Computed values

Q: What does B2GP-PLYP-D3(BJ)//ωB97X-D3(BJ) give for the gas-phase dissociation SbH(iPr)2 → SbH(iPr) + iPr (remark: not checked against measurements)?
A: The bond dissociation energy at 0 K is 2.15 eV.